Task: estimate the HSE03 result for BaAuAl2Ge (barium gold aluminum germanide) (I4mm).
Answer: density of states within about 0.4 eV of the Fermi level 0.278 states/eV per atom

Q: What does PBEsol give for the (001) surface of AgNiO2 (C2/c) (5.0 Å film)?
A: The ionization potential is 5.18 eV.

Q: What does rev-vdW-DF2 give for ScInLa2Se6 (Pm) (remark: doubtful: it includes the strain energy of another functional's geometry)?
A: The energy of mixing from ScLaSe3 and InLaSe3 in the P21/m structure is 23.92 meV/atom.

Task: estimate the HSE12+SOC result for a (101) film of Mg2HfZn3 (about 12 Å thick ({310} on the underlying cubic axes), with Li for the outermost Mg).
Answer: density of states within about 0.2 eV of the Fermi level 0.361 states/eV per atom

Q: What does r²SCAN+SOC give for the (11-20) surface of GaAl4P2As3 (R3m) (4.0 Å film)?
A: The electron affinity is 3.63 eV.

Q: What does r2SCAN give for the (10-10) surface of Mg3Ag2Ga4Al2 (P-3m1) (7.6 Å film)?
A: The density of states within about 0.2 eV of the Fermi level is 0.377 states/eV per atom.

Task: estimate the HSE06 result for LiCd2GaTe4 (I-42m).
Answer: energy of formation -0.67 eV per atom

Task: estimate the HISS result for manganese aluminum (101) (P4/mmm) (d_slab = 8.5 Å).
Answer: computed band gap 0.00 eV

Task: estimate the MS0 result for the (010) surface plane of Nb-Co-Al compound NbCoAl (Pnma) (d_slab = 5.8 Å).
Answer: work function 4.58 eV

Q: What does r2SCAN give for a Te-for-P substitution in P2 S3 Sb1 Y6 (C2/m) (12.5% Te-doped)?
A: The density of states within about 0.4 eV of the Fermi level is 0.329 states/eV per atom.

Q: What does PBEsol+SOC give for a film with its surfaces parallel to the (001) planes of Zr-Ti-Sn compound ZrTiSn (ca. 8 Å thick, in the ordered crystal's own setting)?
A: The net moment is 0.15 μB per atom.

Q: What does r2SCAN give for a Mn-for-Co substitution in delafossite PdCoO2 (on 1 of 7 sublattice sites)?
A: The density of states within about 0.4 eV of the Fermi level is 0.312 states/eV per atom, the spin polarisation near the Fermi level is 7.13 %, the net spin moment of the cell is 3.466 μB and the largest spin moment on one atom is 2.836 μB.

Task: estimate the PBEsol result for a freestanding sheet of Nb1 S3 Se1 W1 (remark: doubtful).
Answer: work function 5.86 eV

Q: What does r2SCAN give for a neutral N monovacancy (site 1 of 3) in In2GaN3 (indium gallium nitride) (P-4m2) (48-atom supercell, elemental reference states)?
A: The defect formation energy is 2.30 eV.

Q: What does HSE06 give for calcium zinc oxysulfide (11-20) (P63mc) (d_slab = 5.6 Å)?
A: The ionization potential is 5.85 eV.

Task: estimate the HSE06 result for a neutral Hf vacancy (site 2 of 3) in Hf5TiN6 (P2/m) (24-atom cell).
Answer: density of states within about 0.4 eV of the Fermi level 0.236 states/eV per atom

Task: estimate the r2SCAN result for As1 P1 Sc2 (11-20) (R-3m) (d_slab = 5.6 Å).
Answer: mean distance to the nearest neighbour 2.638 Å, distance between the film's outermost nuclei 4.153 Å and shortest distance between two atoms 2.567 Å

Task: estimate the HSE06 result for a Li-for-Ti substitution (site 2 of 2) in gamma-trititanium pentaoxide (on 1 of 12 sublattice sites) (remark: doubtful: it includes the strain energy of another functional's geometry).
Answer: substitution energy -0.12 eV

Task: estimate the TASK result for the (110) surface plane of Cd2HgTe3 (cadmium mercury telluride) (Cmc21) (d_slab = 13.8 Å).
Answer: ionization potential 5.48 eV

Task: estimate the r2SCAN result for titanium digermanide (0001) (P6222) (d_slab = 11.3 Å).
Answer: density of states within about 0.2 eV of the Fermi level 0.552 states/eV per atom

Task: estimate the r2SCAN result for the (11-20) surface of Ti6GaC (R-3) (3.9 Å film).
Answer: work function 3.52 eV

Task: estimate the PBEsol result for a (10-10) film of Mo2GaC (about 8 Å thick, with Al for the outermost Ga).
Answer: work function 4.32 eV

Task: estimate the MVS result for VMoSn3Te10 (vanadium molybdenum tin telluride) (Cm).
Answer: net moment 0.14 μB per atom

Task: estimate the r2SCAN result for a film with its surfaces parallel to the (101) planes of Zr-Fe-Au compound Zr3Fe2Au (ca. 9 Å thick, in the ordered crystal's own setting).
Answer: density of states within about 0.2 eV of the Fermi level 0.933 states/eV per atom

Task: estimate the PET-OMAD-S (machine-learned potential) result for the Ba-Ca-Zn-Cd compound Ba4Ca4ZnCd3 (Cm).
Answer: volume 38.7 Å³ per atom

Task: estimate the vdW-DF-C09 result for the (100) surface plane of Zr-Mn-Pt compound ZrMnPt2 (I-4m2) (d_slab = 5.9 Å) (remark: doubtful: it includes the strain energy of another functional's geometry).
Answer: surface energy 2.69 J/m²

Task: estimate the HISS result for the (100) surface plane of Fe-Al compound Fe3Al2 (Fdd2) (d_slab = 8.6 Å) (remark: doubtful: the cells may differ in a second way, such as a distortion that only some of them made, so their differences needn't come from the stated change).
Answer: work function 4.71 eV

Q: What does PET-OMat-S (machine-learned potential) give for Pb2CdSeTe2 (Imm2)?
A: The volume is 31.3 Å³ per atom.

Q: What does HSE06 give for I1 K1 O6 Pt1 (11-20) (P312) (d_slab = 7.8 Å)?
A: The ionization potential is 7.12 eV.

Task: estimate the r2SCAN result for the (11-20) surface plane of BaScIrO6 (barium scandium iridium oxide) (P312) (d_slab = 8.0 Å).
Answer: mean distance to the nearest neighbour 1.931 Å, distance between the film's outermost nuclei 8.192 Å and shortest distance between two atoms 1.691 Å

Q: What does r2SCAN give for an Au-for-Cu substitution (next to 6 Cu and 6 Ir) in Ir-Pt-Cu compound Ir3PtCu4 (C2/m) (on 1 of 16 sublattice sites)?
A: The substitution energy is 0.25 eV.

Q: What does PET-OMat-S (machine-learned potential) give for a Be-for-Co substitution in B20 cobalt monosilicide (P213) (on 1 of 16 sublattice sites)?
A: The substitution energy is 1.85 eV.